Calculated properties

- gaseous bis(benzene)molybdenum (Mo(C6H6)2), Mo atom (bonded to 12 C), isolated molecule: HSE06 ΔSCF on r²SCAN+rVV10 geometries (remark: its lab check passed, but lacked some of these elements; its calibration, in a metal, may not carry over; less sure for a transition metal in a compound) E_B(Mo 3d5/2) (E_vac = 0, calibrated to one experimental line) 232.52 eV
- clean Mo(110) surface, surface Mo atom (bonded to H and 10 Mo, and to C and Ga of the adsorbate; 0.1 Å above the adsorbate-free surface's top heavy atom; one of 2 alike) beside intact adsorbed GaEt3, θ = 0.89 nm⁻²: r²SCAN ΔSCF on r²SCAN+rVV10 geometries (remark: its lab check passed, but had no case like this; at best metastable, as a reacted form is lower) Mo 3d5/2 binding energy (referenced to the Fermi level, calibrated to one measured line) 227.82 eV, Mo 3d5/2 core-level shift with respect to the substrate line -0.08 eV, Mo 3d5/2 CLS in the initial-state approximation, relative to the substrate peak 0.03 eV, screening component of the substrate-referenced molybdenum 3d5/2 binding-energy shift -0.11 eV
- clean Ru(0001) surface, Mo atom (in ClMoO2; bonded to 2 O and Cl, and to Ru of the surface) of the adsorbed product of the step MoO2Cl2 → MoO2Cl* + Cl*, θ = 0.99 nm⁻²: r²SCAN ΔSCF on r²SCAN+rVV10 geometries (remark: its lab check passed, but had no case like this; its calibration, in a metal, may not carry over; the product may have lower forms; less sure for a transition metal in a compound) Mo 3d5/2 binding energy (referenced to the Fermi level, calibrated to one measured line) 229.41 eV
- α-cristobalite SiO2(101) with 4.9 single silanols per nm², Mo atom (in Cl4Mo; bonded to 4 Cl, and to O of the surface) of the adsorbed product of the step O-H* + MoCl5 → O-MoCl4* + HCl, coverage 0.61 per nm²: PBEsol ΔSCF on r²SCAN+rVV10 geometries (remark: its lab check passed, but had no case like this; its calibration, in a metal, may not carry over; the product may have lower forms; less sure, as electrons probably drifted into a level that the hole pulls down; about the mean of a spin-split line; functionals disagree widely; less sure for a transition metal in a compound) BE(Mo 3d5/2) relative to E_vac of the surface prior to adsorption (single-line experimental calibration) 237.99 eV
- pristine NiAl (110) facet, Mo atom (bonded to 6 F, and to Ni of the surface) of intact adsorbed MoF6, θ = 1.08 nm⁻²: r²SCAN ΔSCF on r²SCAN+rVV10 geometries (remark: its lab check passed, but had no case like this; partly dissociated, with a bond stretched by over 18%; its calibration, in a metal, may not carry over; about the mean of a spin-split line; less sure for a transition metal in a compound) Mo 3d5/2 binding energy (referenced to the Fermi level, calibrated to one measured line) 229.77 eV
- amorphous Al2O3 layer contacted on both sides by Mo(110), Mo atom (bonded to 1 O at 2.12 Å, 8 Mo at 2.61 to 3.17 Å and 2 Al at 2.66 to 3.06 Å; in the electrode's outer plane) in a stack: r²SCAN ΔSCF (remark: atoms' shifts narrowly missed their lab check; one small model of the interface; the stack has a lower, rebuilt form) Mo 3d5/2 binding energy relative to the Fermi level, calibrated to one measured line 228.04 eV, ΔE_B(Mo 3d) relative to the mean line inside the electrode -0.04 eV
- clean NiSi(010) (Pnma setting, b the shortest axis), Mo atom (in C5MoO5; bonded to 5 C, and to Si and 2 Ni of the surface) of reacted Mo(CO)6 (split into C5MoO5 (on Ni and Si) and CO (on Ni)), θ = 0.89 nm⁻²: RPBE ΔSCF on r²SCAN+rVV10 geometries (remark: its lab check passed, but had no case like this; the thin slab distorts; the surface is metastable, as it has a lower form; its calibration, in a metal, may not carry over; other products may be lower; less sure for a transition metal in a compound) Mo 3d5/2 binding energy (referenced to the Fermi level, calibrated to one measured line) 228.12 eV
- clean Cu(111) surface, Mo atom (bonded to 6 F) of intact adsorbed MoF6, θ = 1.14 nm⁻²: r²SCAN ΔSCF on r²SCAN+rVV10 geometries (remark: its lab check passed, but had no case like this; its calibration, in a metal, may not carry over; about the mean of a spin-split line; less sure for a transition metal in a compound) Mo 3d5/2 binding energy (referenced to the Fermi level, calibrated to one measured line) 229.99 eV